First-principles data

formula, symmetry, method, result
YInN2, "R-3m, rhombohedral", PET-OMat-S+D3(BJ) (machine-learned potential), lowest zone-centre optic mode frequency (negative when imaginary) 85.09 1/cm
Al3P2Sb, "I-4m2, tetragonal", HSE06@PBE, calculated band-gap energy 1.63 eV